Computed values

CeGaO3 [R-3c] was studied in HSE06 hybrid DFT, where its magnetic moment equals 0.20 μB/atom.
tetragonal Fe<sub>2</sub>Pt<sub>3</sub>Ni<sub>2</sub> [I4mm] was studied in r2SCAN meta-GGA, where its magnetic moment equals 1.21 μB/atom.